Computed values

Calculations on a neutral V_Ru center in rutile ruthenium oxide (supercell size: 24 atoms, chemical potential limit: Ru-rich) with DFT-PBEsol yield a formation energy of 2.85 eV. With DFT-PBEsol, we obtain for a neutral Te vacancy in a sheet of HfSTe (under +2.4% of biaxial strain in its plane, 36-atom cell) a separation of the outermost nuclei along the surface normal of 3.322 Å, an average outward displacement of the defect's nearest neighbors of 0.343 Å and a max. displacement of host atoms of 0.356 Å. With DFT-PBE, we obtain for the (100) surface of orthorhombic NiGe in Pnma (5.3 Å film) a mean density of states in a window of roughly ±0.2 eV centred on EF of 0.685 states/eV per atom. With DFT-PBE, we obtain for ZnInGaTe4 in I-4 a conduction-band effective mass of 0.09 m_0.